crystal  space group  case  functional  remark  result  measured
Zn$_{6}$RuCa$_{2}$  P$\bar{3}$m1  (0001) facet, thickness t = 17.4 Å  DFT-r2SCAN  -  mean NN distance 2.652 Å; separation of the film's two opposite outermost atomic planes 15.45 Å; minimum interatomic distance 2.473 Å  -
Cu2ZnSnSe4  I-42m  Pt substituting for Sn, 1 in 4  DFT-HSE06  doubtful: it includes the strain energy of another functional's geometry  substitutional energy 2.34 eV  -
Ga$_{2}$Au$_{2}$ScY  -  slab model of the (11$\bar{2}$0) surface, approx. thickness 9 Å, Ag instead of the outermost Au  DFT-HSE06  -  electronic density of states near the Fermi level (within about 0.2 eV) 0.351 states/eV per atom  -
Al$_{8}$Sc$_{3}$La  Cm  magnesium atom occupying a scandium lattice site (Mg$_\text{Sc}$) (next to 12 Al, 3 La and 1 Sc), site fraction 1/9  DFT-r2SCAN  -  substitutional energy 1.14 eV  -
PdRh$_{2}$Ru  R$\bar{3}$m  (11$\bar{2}$0) facet, thickness t = 5.4 Å  DFT-HSE06  doubtful: it includes the strain energy of another functional's geometry  surface formation energy 2.50 J/m2  -
orthorhombic copper germanate  -  lead atom occupying a germanium lattice site (Pb$_\text{Ge}$), site fraction 1/8  r2SCAN+D3(BJ)  not the ground state; doubtful  total spin moment per cell 8 μB  -
Pt3Al  Pm-3m  Si substituting for Pt, 16.7% Si  LAK  -  electronic density of states near the Fermi level (within about 0.4 eV) 0.394 states/eV per atom  -
Al$_{3}$Ga$_{2}$PdMg$_{3}$  P31m  neutral aluminum-site vacancy (V$_\text{Al}$), cell size N$_{atoms}$ = 27  WC  -  electronic density of states near the Fermi level (within about 0.4 eV) 0.374 states/eV per atom  -
SnCdAsSb  R3m  (11$\bar{2}$0) facet, thickness t = 4.4 Å  PET-OMat-S (machine-learned potential)  -  surface formation energy 0.33 J/m2  -
Rb$_{2}$TeO$_{2}$F$_{4}$  C2/m  (110) facet, thickness t = 20.7 Å  DFT-PBEsol  -  E$_{vac}$ − E$_{CBM}$ 2.75 eV  -
TiIn$_{2}$F$_{6}$  C2/m  -  DFT-r2SCAN  doubtful: it relaxed to a cell whose proportions differ from the given one's by over 8%  bulk modulus B$_{0}$ 12 GPa  -
Sc$_{6}$CN$_{2}$  C2/m  -  PET-OMAD-S (machine-learned potential)  without LO-TO splitting  ω$_{max}$(Γ) 547 cm-1  -
vanadium dioxide  P$\bar{1}$  (100) facet, thickness t = 9.2 Å  DFT-r2SCAN  -  valence band maximum below the vacuum level 6.38 eV  -
Ni$_{2}$WMoV$_{4}$  Cmmm  -  RPA@r2SCAN  -  excess enthalpy over a mechanical mixture of P4/mmm V$_{2}$MoNi and P4/mmm V$_{2}$WNi 4.876 meV per atom  -
InBSb$_{2}$  P3m1  (11$\bar{2}$0) facet, thickness t = 6.1 Å  DFT-r2SCAN  -  calculated band-gap energy 0.17 eV  -
ZnAgSc$_{4}$  P4/mmm  aluminum atom occupying a zinc lattice site (Al$_\text{Zn}$), site fraction 1/4  r2SCAN+SOC  -  electronic density of states near the Fermi level (within about 0.4 eV) 1.248 states/eV per atom  -
AgPdSr$_{2}$  P4/mmm  (110) facet, thickness t = 7.9 Å  DFT-HSE06  -  calculated band-gap energy 0.00 eV  -
cesium bromide  P6$_{3}$/mmc  (11$\bar{2}$0) facet, thickness t = 12.4 Å  DFT-HSE06  -  valence band maximum below the vacuum level 5.81 eV  CsBr (Pm-3m): ionisation energy 7.29 eV (photoelectric threshold)
Sn3PtS8  P-3m1  -  HSE06+D3  -  calculated band-gap energy 2.40 eV  -
In$_{3}$Y$_{4}$Mg  -  slab model of the (100) surface, ~10 Å thick ({110} of the parent cubic lattice), outermost In replaced by Pb  DFT-PBEsol  -  mean NN distance 3.167 Å; distance between the outermost atomic planes 8.630 Å; nearest-neighbour distance from a substitution site to the rest of the slab 3.122 Å  -
Pd$_{9}$PtNb$_{2}$  P4/mmm  gold atom occupying a palladium lattice site (Au$_\text{Pd}$) (site 3 of 4), site fraction 1/18  MS2  doubtful: it includes the strain energy of another functional's geometry  substitutional energy 0.66 eV  -
chalcopyrite ZGP  -  -  HSEsol  -  calculated widest DOS gap near the Fermi level E$_{F}$ 1.806 eV; calculated ε(lowest unoccupied) − ε(highest occupied) 1.806 eV  band gap 2.2 eV
Zn3S2Te  P3m1  (11-20) surface, 5.9 Å film  DFT-r2SCAN  -  E$_{vac}$ − E$_{CBM}$ 3.46 eV  -
Al$_{3}$Pd$_{4}$Y  R$\bar{3}$m  neutral aluminum-site vacancy (V$_\text{Al}$) (7-fold site), pure-element reservoirs, 32-atom supercell  DFT-HSE06  doubtful: it includes the strain energy of another functional's geometry  formation energy 2.36 eV  -